DFT results

[r²SCAN] Zr4TiMoN6 (space group Amm2): density of states within about 0.4 eV of the Fermi level = 0.400 states/eV per atom
[revTPSS] NbSiC2 (space group P3m1): density of states within about 0.4 eV of the Fermi level = 0.382 states/eV per atom
[r²SCAN] Ti7Sn4 (space group R-3m): density of states within about 0.4 eV of the Fermi level = 0.972 states/eV per atom
[TM] Ta₅VPt₂ (space group P-4m2, tetragonal), (001)-layered antiferromagnetic order: density of states within about 0.4 eV of the Fermi level = 1.010 states/eV per atom, largest spin moment on one atom = 0.479 μB